First-principles data

When Zr$_6$CN$_5$ (C2/m) is calculated with GGA-PBEsol, the density of states within about 0.4 eV of the Fermi energy is 0.285 states/eV per atom.

We ran DFT-LDA on As incorporated on the Ga sublattice ($\mathrm{As_{Ga}}$) in niobium gallium carbide MAX phase (P6$_3$/mmc) (1-in-8 replacement) and found that its density of states within about 0.4 eV of the Fermi energy is 0.443 states/eV per atom.